First-principles data

Q: What does r2SCAN give for GaPtCa [No. 194]?
A: The platinum 5d occupation number per atom is 9.2, the occupied Pt 5d band centre relative to EF is -3.29 eV, the gallium 4s occupation number per atom is 1.5, the occupied Ga 4s band centre relative to EF is -6.54 eV, the gallium 4p occupation number per atom is 2.4 and the occupied Ga 4p band centre relative to EF is -2.80 eV.

Task: estimate the r2SCAN result for Ga2Pd4ScY [No. 187].
Answer: formation enthalpy -0.89 eV atom⁻¹

Q: What does r2SCAN give for Al2InY2 [No. 65]?
A: The free-carrier plasma energy without interband screening is 3.54 eV, the minimum unscreened ħω_p over polarizations is 3.13 eV, the first (lowest) plasmon energy is 13.65 eV, the fraction of incident sunlight absorbed by an opaque specimen is 45 %, the daylight transmission at 10 nm thickness is 22 % and the spectral width of the indefinite-permittivity range is 0.00 eV.

Task: estimate the r2SCAN result for In2Ba3Si3 [No. 63].
Answer: closest In–Si contact distance 2.75 Å and closest Ba–Si contact distance 3.21 Å

Task: estimate the r2SCAN result for KRb2IF6 [No. 2].
Answer: n-type DOS effective mass 3.2 m_e, conduction-band effective DOS at 300 K 1.4e+20 cm^-3, energy separation to the next conduction band 0.18 eV, mh* 17 m_e, hole DOS mass mdh 20 m_e and effective valence band density of states (300 K) 2.2e+21 cm^-3

Q: What does r2SCAN give for ZrFe2Zn20 [Fd-3m]?
A: The modulus of rigidity (G) is 53.1 GPa, the modulus of elasticity is 136 GPa, the Poisson ratio (ν) is 0.28, the mass density is 7.66 g cm⁻³, the bulk modulus B is 104 GPa and the Ranganathan–Ostoja-Starzewski anisotropy index is 0.17.

Q: What does r2SCAN give for Au10MgSr [No. 47]?
A: The unsigned quadrupole coupling constant (QCC) of Mg is 9.73 MHz and the highest nuclear quadrupole resonance frequency of magnesium is 2.80 MHz.

Task: estimate the r2SCAN+rVV10 result for K4HgP2 [R-3m].
Answer: modulus of rigidity (G) 9.2 GPa, modulus of elasticity 23.7 GPa, Poisson ratio (ν) 0.30, mass density 2.84 g cm⁻³, bulk modulus B 19.2 GPa and Ranganathan–Ostoja-Starzewski anisotropy index 1.2

Q: What does r2SCAN give for A15 SnZr3 [No. 223]?
A: The mean Bader charge on zirconium atoms is 0.57 e and the mean Bader charge on tin atoms is -1.71 e.

Task: estimate the r2SCAN+rVV10 result for Ga2MnTe3S [No. 1].
Answer: average Bader volume of Mn 16.5 Å3, average Bader volume of Ga 16.6 Å3, average Bader volume of Te 40.1 Å3 and average Bader volume of S 30.3 Å3

Q: What does r2SCAN give for HgAc2IO8 [No. 12]?
A: The Fermi-level DOS including spin-orbit effects is 0.38 per eV per atom.

Q: What does r2SCAN give for Nb2CrTe4 [No. 12]?
A: The modulus of rigidity (G) is 35.3 GPa, the modulus of elasticity is 89.3 GPa, the Poisson ratio (ν) is 0.27, the mass density is 7.26 g cm⁻³, the bulk modulus B is 63.2 GPa and the Ranganathan–Ostoja-Starzewski anisotropy index is 0.65.